Simulation summary

Calculations on BaAl2HfO6 in P4/mmm with DFT (PBEsol) yield a hole mass (harmonic mean over directions) of 2.048 m_e.
With LAK, we obtain for ZrPtS4 in P2/m a hole mass (harmonic mean over directions) of 0.567 m_e.
With PW91, we obtain for CdMgO2 in R-3m (remark: doubtful) a hole mass (harmonic mean over directions) of 1.268 m_e.
Calculations on ordered CuCl0.25I0.75 in Cm (at 2 gigapascals) with vdW-DF yield a hole mass (harmonic mean over directions) of 0.715 m_e.
Calculations on Y3LuO6 in R3 (ε_biax = +3.6% in the (0001) plane) with DFT (PBEsol) yield a hole mass (harmonic mean over directions) of 1.187 m_e.
Calculations on Cu2InScO4 in C2/m with DFT (PBE) (remark: doubtful) yield a hole mass (harmonic mean over directions) of 4.699 m_e.
Calculations on Ba3SnTi2O9 in P4/mmm (at 16 gigapascals) with AM05 (remark: doubtful) yield a hole mass (harmonic mean over directions) of 1.087 m_e.
Calculations on GeTiO3 in R-3 (ε_biax = -2% in the (0001) plane) with vdW-DF2 yield a hole mass (harmonic mean over directions) of 0.762 m_e, an energy relative to the unstrained cell of 7.283 meV/atom and a mean in-plane stress, positive in tension of -4.218 GPa.
Calculations on ordered W0.25Mo0.75S2 in Imm2 (ε_biax = +1.6% in the (010) plane) with vdW-DF-cx yield a hole mass (harmonic mean over directions) of 0.610 m_e.
With MS2, we obtain for CdZnTe2 in P-4m2 (+1.6% uniaxial strain along [001]) a hole mass (harmonic mean over directions) of 0.199 m_e, an energy relative to the unstrained cell of 0.797 meV/atom and a uniaxial stress, positive in tension of 0.550 GPa.
With LAK, we obtain for mullite-type Bi2Al4O9 (ε_biax = -1.5% in the (001) plane) a hole mass (harmonic mean over directions) of 1.815 m_e.
Calculations on HfSnGe2O8 in Cm (on the lattice of HfTiGe2O8) with DFT (PBE) (remark: doubtful) yield a hole mass (harmonic mean over directions) of 5.199 m_e.
Calculations on SnC3O8 in C2 with r2SCAN meta-GGA (remark: doubtful) yield a hole mass (harmonic mean over directions) of 3.879 m_e.
Calculations on a 2D sheet of copper(I) chloride with DFT (PBEsol) (remark: doubtful) yield a hole mass (harmonic mean over directions) of 3.197 m_e.
Calculations on Sc5InN6 in P2/m with WC yield a hole mass (harmonic mean over directions) of 0.418 m_e.
With DFT-LDA, we obtain for YLuSi2O7 in C2 a hole mass (harmonic mean over directions) of 2.507 m_e.